r²SCAN + dilute-defect thermodynamics predicts that Ti_Al antisite paired with an Al interstitial in Al₃Ti (space group I4/mmm, #139) (minimum-energy arrangement from the configurations searched, D022-type crystal) (remark: not checked against measurements; uses lower magnetic states in which it wasn't relaxed) has an apparent defect formation energy at 300 °C, stoichiometric composition of 3.57 eV, an E_f^eff (300 °C, 0.2 at.% excess Al) of 4.57 eV and an E_f^eff (300 °C, 0.2 at.% excess Ti) of 2.57 eV.